DFT results

niobium molybdenum nitride Nb3MoN4 [Pmm2, #25] by r2SCAN meta-GGA => density of states N(E) averaged over approximately E_F ± 0.2 eV 0.256 states/eV per atom
NiAl [P4/mmm], on the lattice of TiAl by DFT (PBE) => density of states N(E) averaged over approximately E_F ± 0.2 eV 0.661 states/eV per atom, mean carrier speed at the Fermi energy 4.566 10⁵ m/s, largest local magnetic moment (spin contribution) 0.000 μ_B
intermetallic CuIn2Sn2 [I4/mmm, #139] by DFT (PBEsol) => density of states N(E) averaged over approximately E_F ± 0.2 eV 0.420 states/eV per atom
TaNb3C4 [P-6m2] by DFT (PBE) (remark: doubtful) => density of states N(E) averaged over approximately E_F ± 0.2 eV 0.431 states/eV per atom